1. SiBr2I(ads) on Si-terminated TiSi2(111), C54 phase: rev-vdW-DF2 shortest interfacial Si–Ti bond, adsorbate Si to surface Ti 2.57 angstrom, nearest-neighbor distance from adsorbate Si to surface Si 2.80 angstrom, shortest interfacial I–Si bond, adsorbate I to surface Si 2.99 angstrom, d_Br–Si of the adsorbed species 2.30 angstrom, d_Si–I of the adsorbed species 2.64 angstrom